{"formula": "FeBrCl", "sg": "#36", "case": "carriers: electrons", "xc": "HSE06", "remark": "or more, without spin-orbit coupling", "HSE06 electron effective mass along the heaviest direction [mₑ]": 50}